Calculated properties

We ran PBEsol ΔSCF on r2SCAN+rVV10 geometries on a Cl atom (bonded to W; accepting an H bond from O; one of 5 alike) of intact adsorbed WCl6 on amorphous HfO2 with 6.7 OH per nm² (coverage 0.84 per nm²) (remark: not checked against measurements; one small patch, and a learned potential made the glass; at best metastable, as a reacted form is lower; a bond of the surface opens) and found that its Cl 2p3/2 binding energy shift relative to Cl bonded to W in gas-phase WCl6 is -2.99 eV. When Mn_Zr in m-zirconia (charge 0, spin 3/2, about C1 symmetry, nucleus: Zr with 7 O at 2.06 to 2.28 Å, 3.3 Å from the atom with the most spin) is calculated with DD-PBE0 on HSE06 geometries (remark: not checked against measurements), the ⁹¹Zr quadrupole coupling constant C_Q is -30.5 MHz. When cleavage along a (01-12) plane decorated with H interstitials in alumina (R-3c, rhombohedral) (corundum-type structure, 2.05 H per nm² or 1 per 2 primitive cells of the plane, neutral cell, cut between atomic planes 1.35 Å apart, with O outermost on both sides) is calculated with r²SCAN (remark: not checked against measurements), the rigid ΔW_sep per H atom (doped minus pure crystal) is -1.23 eV, the ideal cleavage strength (rigid separation) is 40.0 GPa and the relative change in peak traction with respect to the pure crystal is -7.2 %. We ran r2SCAN molecular dynamics on the recoil ejection of MgF from the surface of initially bare MgO(100), with O replaced by 2 F at 2.8 per nm² (kick along the outward normal to the group MgF as a whole with ligands that it shared with its neighbours, which has 3 Mg-F and 1 F-Mg bonds to the surface and whose Mg is outermost, 1.41 nm² cell at 0 K) (remark: not checked against measurements) and found that its outward translational energy of desorbed MgF (estimated, 15.66 eV recoil) is 0.42 eV. We ran DD-r2SCAN on a F_O-Zn_Ga pair in monoclinic gallium oxide (minimum-energy configuration at every charge state) (remark: not checked against measurements) and found that its relaxation volume in charge state 0 is 2.8 Å^3, its dE_f/dε for biaxial strain in the (001) plane, tension positive, q = 0 is -49 meV/% and its slope of defect formation energy vs. axial tensile strain, uniaxial stress in the [100] direction, q = 0 is -2 meV/%. We ran r2SCAN ΔSCF on r2SCAN+rVV10 geometries on an I atom (bonded to Al of the surface) of reacted SiH2I2 (split into H2ISi (on Al and N) and I (on Al)) on bare AlN(10-10) (coverage 1.08 per nm²) (remark: its lab check passed, but had no case like this; other products may be lower) and found that its I 3d5/2 BE (vs. E_vac of the adsorbate-free surface, one-point calibration to experiment) is 624.52 eV. When the reaction O-H* + O-Nb(OEt)4* → (O)2Nb(OEt)3* + EtOH (later ligand exchange; following O-H* + Nb(OEt)5 → O-Nb(OEt)4* + EtOH; the grafted Nb is bonded to one O and one OH of the surface) on amorphous SiO2 with 4.1 OH per nm² (1.45 nm² cell) is calculated with HSE06-D3(BJ)//r2SCAN+rVV10 with a CCSD(T) cluster correction (remark: not checked against measurements; one patch of a glass that a learned potential made), the reaction energy to the separated products is 0.85 eV, the reaction energy to the bound products, pre-desorption is -0.60 eV and the desorption energy of the gaseous byproduct is 1.45 eV. When a slab model of the antipolar orthorhombic Pbca Hf0.5Zr0.5O2 (001) surface (free-standing, 6 cation layers) (indexed on a 10.0 × 5.2 × 5.1 Å cell, Hf and Zr in alternate planes, bare, doped with 1 Ge for Hf per 53 Å² cell, dopants in the middle layers) is calculated with r2SCAN+rVV10 (remark: not checked against measurements), the layer-resolved mean bond-vector change on doping, cation layer 1 from either surface, face-averaged is 0.04 Å, the layer-resolved mean bond-vector change on doping, cation layer 2 from either surface, face-averaged is 0.10 Å and the layer-resolved mean bond-vector change on doping, cation layer 3 from either surface, face-averaged is 0.12 Å. We ran r²SCAN on an O atom (bonded to 1 In and 3 Zn at 1.99 to 2.10 Å) in amorphous In-Zn oxide (In:Zn = 1:1) (defect-free, quenched sample 7) (remark: such values missed their lab check; a learned potential made the glass; the sign means little, as η is near 1) and found that its ¹⁷O QCC (C_Q) is 2.79 MHz and its electric field gradient asymmetry parameter is 0.94. When the etch step (*Ge)2(*GeH)Ge(SH) + HF(g) + H2O(g) → (*Ge)(*GeH)GeF(SH) + *GeH + H2O(g) (HF breaking the Ge-Ge back bond, with H2O as the proton's relay) on Ge(100)-(2×1), with one SH and one H on each dimer, and every SH on the same side of the row (at a site where one Ge atom starts bonded to S at 2.26, Ge at 2.45, Ge at 2.46, Ge at 2.50 Å, 1.28 nm² cell) is calculated with rev-vdW-DF2//r2SCAN+rVV10 (remark: not checked against measurements), the pre-reaction coadsorption energy of both molecules, negative when bound is -0.99 eV, the reaction energy from the separated reactants to the separated products is 0.43 eV, the ΔE (separated reactants → separated products, best site) is 0.23 eV and the reaction energy to the adsorbed products, referenced to the separated reactants, excluding desorption is 0.00 eV. We ran r²SCAN on Pt at an Nb site in a-NbN (average over sites) (remark: a learned potential made the glass) and found that its Pt Bader charge is -0.55 e, its V_B(Pt) is 19.8 Å^3, its m_Pt is 0 μB and its nearest-neighbor distance of Pt is 2.22 Å. When a Si dangling bond (backed by three Si, a centre of the Pb family) near the interface of SiO2 layer on Si0.75Ge0.25(110) strained to match silicon in-plane (0.9 Å into the Si0.75Ge0.25 from interface 1, total charge 0, reaction: Si-H + H2O → Si-OH + H2) is calculated with HSE06 + transition-state theory with a kT/h prefactor (remark: one path at one site in one model; not checked against measurements), the order of magnitude, log10(k/s⁻¹), of the forward rate with zero-point vibrational energy correction at 125 °C is -4.7, the order of magnitude, log10(k/s⁻¹), of the forward rate with zero-point vibrational energy correction at 400 °C is 2.7, the log10(k_reverse [s⁻¹]) at 125 °C, incl. ZPE is -10.8 and the log10(k_reverse [s⁻¹]) at 400 °C, incl. ZPE is -0.9. When gaseous HfCl4(C2H4) (name: tetrachloro(ethylene)hafnium) is calculated with binary-encounter-Bethe (BEB) theory on G0W0 levels//ωB97X-D3(BJ) (remark: not checked against measurements), the maximum total electron-impact ionization cross section is 22.9 Å² and the energy of the electron-impact ionisation cross-section maximum is 70 eV. When GaP (F-43m) at a substitutional Se doping level of 7.7×10²⁰ cm⁻³ (P-site dopant fraction x = 3.12%) (neutral dopants in a periodic supercell, undoped r2SCAN lattice parameters, without SOC) is calculated with TASK on r2SCAN geometries (remark: the same calculation in HSE06 missed its lab check; the sampled k-points may miss some valleys), the electron effective mass from the plasma frequency (undoped host in jellium, same n) is 0.402 m₀ and the bare free-carrier plasmon energy of the impurity-free host with the same number of added electrons in jellium is 1.63 eV. We ran r2SCAN + transition-state theory with r2SCAN vibrations on the Al-Hf compound Al3Hf (I4/mmm, tetragonal) (stoichiometric composition, Strukturbericht D0_22) (remark: this method missed its lab check on diffusion in compounds; a lower path may exist) and found that its E_a(Al, ⊥ c, 300 °C) for net transport, non-tracer is 2.15 eV, its log10 of the mass-transport (not tracer) diffusion coefficient of Al in cm²/s at 100 °C in the basal plane is -31.0, its log10 of the mass-transport (not tracer) diffusion coefficient of Al in cm²/s at 300 °C in the basal plane is -20.9, its log10 of the mass-transport (not tracer) diffusion coefficient of Al in cm²/s at 400 °C in the basal plane is -18.1, its pre-exponential factor of the net-transport (non-tracer) diffusion coefficient of Al in the basal plane is 0.01 cm²/s and its activation volume for Al diffusion perpendicular to the c axis, net transport rather than tracer is 0.32 atomic volumes. When the gas-phase protolysis In(CH3)2(NH2) + NH3 → In(CH3)(NH2)2 + CH4 is calculated with ωB97X-D3(BJ), the ΔS‡(298 K, 1 bar) relative to separated reactants on the singlet surface is -150.3 J/(mol K) and the zero-point energy correction to the activation enthalpy from separated reactants (singlet pathway) is -4.7 kJ mol⁻¹.